C10H10Br2N2O3 (P-1) by r²SCAN+rVV10 → VB1–VB2 splitting 0.05 eV
Ca3TeO6 (R-3) by DFT (r2SCAN) → VB1–VB2 splitting 0.02 eV
K2AgSrCl5 (Cmc21) by r²SCAN+rVV10 → VB1–VB2 splitting 0.01 eV
Na3Bi2SbS6 (No. 12) by DFT (r2SCAN) → VB1–VB2 splitting 0.37 eV
double perovskite Ba2LuSbO6 by DFT (r2SCAN) → VB1–VB2 splitting 0.00 eV
C11H12Cl2N2OS (No. 2) by r²SCAN+rVV10 → VB1–VB2 splitting 0.08 eV
Ce2AsON (No. 156) by DFT (r2SCAN) → VB1–VB2 splitting 0.00 eV
Tl3Sr2PaTe6 (No. 12) by r²SCAN+rVV10 → VB1–VB2 splitting 0.65 eV
Ra2AcTaO6 (C2/m) by DFT (r2SCAN) → VB1–VB2 splitting 0.00 eV
ZnInRhO4 (Imma) by DFT (r2SCAN) → VB1–VB2 splitting 0.18 eV
YPd2F11 (No. 140) by DFT (r2SCAN) → VB1–VB2 splitting 0.09 eV
KPb2LaCl8 (No. 47) by r²SCAN+rVV10 → VB1–VB2 splitting 0.20 eV
yttrium orthotantalate (No. 36) by DFT (r2SCAN) → VB1–VB2 splitting 0.00 eV
BaSrMgTeO6 (No. 216) by DFT (r2SCAN) → VB1–VB2 splitting 0.00 eV
InP5 (No. 26) by r²SCAN+rVV10 → VB1–VB2 splitting 0.02 eV
MgGa2SnO6 (No. 146) by DFT (r2SCAN) → VB1–VB2 splitting 0.07 eV